First-principles data

otherwise unpassivated InP(110) surface, reaction H* + H* → H2(g) (recombinative desorption) at two bonded surface atoms (In-H and P-H), 1.47 nm² supercell by HSE06-D3(BJ)//r²SCAN+rVV10 (remark: not checked against measurements) → E_rxn to fully separated products 0.35 eV, energy of reaction to the adsorbed products (desorption not included) 0.23 eV, E_des of the gaseous product 0.12 eV
CH3CC* → CH2CC* + H* step on Al-terminated D0₂₃-ZrAl3(110) by rev-vdW-DF2 (remark: this method missed its lab check) → E_TS − E_IS, with the adsorbed reactant as initial state 1.10 eV
amorphous GaZnO_x (Ga/Zn = 1/5), Ga atom (with a share of the trapped electrons; neighbours O at 1.83, 1.94 and 1.94 Å; nearest metal Ga at 2.41 Å; 3.44 Å from the defect) at interstitial H (charge -1; as a hydroxyl; nearest metals Ga at 2.3 Å, Zn at 2.6 Å, Zn at 2.7 Å, Ga at 2.7 Å and Ga at 3.4 Å) by r²SCAN (remark: not checked against measurements; a learned potential made the glass; metals trap two of the electrons, and in HSE06 such forms are almost never as stable as charge +1; without the cell's charged background, about 0.2 eV higher per unit of positive charge; with the core hole its sign may differ) → initial-state Ga 1s core-level binding energy shift relative to the Ga average in the defect-free film -0.11 eV, initial-state Ga 1s core-level binding energy shift relative to the same atom in the defect-free structure -0.41 eV
gaseous ReO2Cl3, name: trichlorodioxorhenium by binary-encounter-Bethe (BEB) theory on G0W0 levels//ωB97X-D3(BJ) (remark: not checked against measurements) → total electron-impact ionization cross section at 12 eV 0.0934 Å², total electron-impact ionization cross section at 15 eV 1.79 Å², total electron-impact ionization cross section at 20 eV 5.65 Å², total electron-impact ionization cross section at 30 eV 11.1 Å², total electron-impact ionization cross section at 50 eV 15.9 Å², total electron-impact ionization cross section at 70 eV 17.0 Å²